GGA-PBEsol gives Co (space group P6₃/mmc, hexagonal) (shear plane (0001), shear direction [21̄1̄0], remaining stresses zero) (remark: not checked against measurements; approximate; only a few wavevectors were tested) an elastic-instability-limited theoretical strength (true stress) of 9.45 GPa and an engineering shear strain at which the crystal first becomes unstable of 10.6 %.

r²SCAN gives TiAl (space group P4/mmm) (L10 structure, in shear on (111) along [11-2], other stresses relaxed) (remark: not checked against measurements; run without spin, though a magnetic state lies lower at the highest stress; approximate; only a few wavevectors were tested) an ideal strength (true stress, limited by phonon instability) of 4.92 GPa and an engineering shear strain at which the crystal first becomes unstable of 13.4 %.